Within PBE, ordered AlP0.5As0.5 (space group R3m) (same cell size and shape as Ga2PAs) is found to have a calculated band gap E_g of 1.42 eV. GeSi2N4 (space group Pm) was studied in r2SCAN, where its calculated band gap E_g equals 4.02 eV. rhombohedral Al4C3 (space group R-3m) ((0001) in-plane biaxial strain of -1.5%) was studied in r2SCAN, where its calculated band gap E_g equals 1.66 eV. In experiments on unstrained Al4C3 (R-3m), the band gap is 3.0 eV (approximate value). K3P (space group P63/mmc) (+1.8% shear strain between [1-100] and [0001]) was studied in PBE0, where its calculated band gap E_g equals 1.53 eV. Within r2SCAN, zinc-blende ZnSe is found to have a calculated band gap E_g of 1.87 eV. Experiment gives it a band gap of 2.7 eV (p-type). Within HSE06, TiGe (space group F-43m) is found to have a calculated band gap E_g of 0.65 eV. SnSiO4 (space group F-43m) was studied in r2SCAN, where its calculated band gap E_g equals 3.48 eV. Within PBEsol, TiAl (space group P4/nmm) (-1% uniaxial strain along [100]) is found to have a calculated band gap E_g of 0.00 eV. Measurements on unstrained TiAl (phase not stated) find a band gap of 0 eV (metallic, no gap). ordered Ga0.5In1.5O3 (space group R3) was studied in MS2, where its calculated band gap E_g equals 1.58 eV. Within HSE06@PBE, ordered Hf0.6Zr0.4Se2 (space group P-3m1) ((0001) in-plane biaxial strain of -0.5%) is found to have a calculated band gap E_g of 0.93 eV. LaTe2 (space group P63/mmc) was studied in r²SCAN+D3(BJ), where its calculated band gap E_g equals 0.00 eV. Within HSE06@PBE, Ga2AlP3 (space group P3m1) is found to have a calculated band gap E_g of 2.25 eV.